DFT results

| Formula | Space group | Case | Method | Remark | Result |
|---|---|---|---|---|---|
| SrNb8O14 | Pbam | - | r²SCAN + SOC | The undoped crystal's own electrons and holes change the coefficient by 10 μV/K or more up to 10¹⁸ per cm³ at 300 K, up to 10²⁰ at 600 K and up to 10²¹ at 900 K, and the second set's often at heavier doping and lower temperature too. Those values, of which some even have their sign reversed, hang on the gap, and on giving electrons and holes the same relaxation time. r2SCAN usually makes a gap too narrow. HSE06 gives these bands a gap of 0.92 eV | carrier concentration n = p in the undoped material at 300 K 1.1e+17 cm^-3; carrier concentration n = p in the undoped material at 600 K 1.3e+19 cm^-3; carrier concentration n = p in the undoped material at 900 K 7.5e+19 cm^-3 |
| kesterite Ag2ZnSnTe4 | - | - | r2SCAN meta-GGA | - | mean optical dielectric constant 11.20; average total dielectric constant (electronic + ionic) 13.3; mean polar phonon frequency 20 meV; average phonon energy ⟨ħω⟩ 13 meV |
| sodium barium niobium oxide (NaBa3NbO6) | R-3c | - | r2SCAN meta-GGA | - | m_h* (Fröhlich model) 4.6 m_e; Fröhlich effective mass for electrons 1.2 m_e |
| scheelite-type KReO4 | - | hole carriers | HSE06 + SOC | The holes are so heavy that they may hop rather than move in bands, which the calculation assumes | absolute Seebeck coefficient S(T = 600 K) at doping level N = 1e+18 cm⁻³ 867 uV/K; absolute Seebeck coefficient S(T = 600 K) at doping level N = 1e+19 cm⁻³ 669 uV/K; absolute Seebeck coefficient S(T = 600 K) at doping level N = 1e+20 cm⁻³ 471 uV/K; absolute Seebeck coefficient S(T = 600 K) at doping level N = 1e+21 cm⁻³ 275 uV/K |
| silver zinc gallium telluride (AgZn2GaTe4) | I-42m | - | r²SCAN and r²SCAN+rVV10 | signs depend on the cell's orientation | Pockels coefficient r41 5.19 pm/V; Pockels coefficient r63 5.09 pm/V |
| intermetallic Y3IrPt2Sn3 | P-62m | - | PBEsol + SOC | - | intrinsic resistivity at 300 K 28.0 uOhm cm |
| magnesium chromium nitride (Mg2CrN3) | Cmc21 | - | r2SCAN meta-GGA | - | root-mean-square displacement of nitrogen atoms along a at 298 K 0.072 Å; √⟨u_b²⟩ of N at 298 K 0.072 Å; rms thermal displacement of N atoms parallel to c at 298 K 0.083 Å |
| Mo2TeSe2S | P3m1 | - | HSE06 + SOC | - | relaxation-time-normalized electrical conductivity of the undoped crystal at 300 K 13 ×10¹⁸ per Ω m s; relaxation-time-normalized electrical conductivity of the undoped crystal at 600 K 14 ×10¹⁸ per Ω m s; relaxation-time-normalized electrical conductivity of the undoped crystal at 900 K 15 ×10¹⁸ per Ω m s |
| tin selenide (SnSe2) | Fd-3m | hole carriers | HSE06 + SOC | - | peak thermoelectric power factor per relaxation time at 300 K 65 ×10¹⁰ W/(m K² s); peak thermoelectric power factor per relaxation time at 600 K 92 ×10¹⁰ W/(m K² s); peak thermoelectric power factor per relaxation time at 900 K 110 ×10¹⁰ W/(m K² s) |
| Y(NO3)3 | P21/c | electrons | r²SCAN + SOC | - | absolute Seebeck coefficient S(T = 600 K) at doping level N = 1e+18 cm⁻³ -699 uV/K; absolute Seebeck coefficient S(T = 600 K) at doping level N = 1e+19 cm⁻³ -500 uV/K; absolute Seebeck coefficient S(T = 600 K) at doping level N = 1e+20 cm⁻³ -303 uV/K; absolute Seebeck coefficient S(T = 600 K) at doping level N = 1e+21 cm⁻³ -113 uV/K |
| YBi2O4Cl | P4/mmm | 300 K | r2SCAN meta-GGA | - | κ_L along a in a single 100 nm grain 7.8 W m-1 K-1; lattice thermal conductivity κ_L of an individual 100 nm crystallite along the b axis 7.8 W m-1 K-1; lattice thermal conductivity κ_L of an individual 100 nm crystallite along the c axis 0.91 W m-1 K-1 |
| ZnSc2O4 | Fd-3m | at 600 K | r2SCAN meta-GGA | - | 50% thermal conductivity accumulation frequency at 100 nm grain size 96 cm^-1; 90% thermal conductivity accumulation frequency at 100 nm grain size 245 cm^-1 |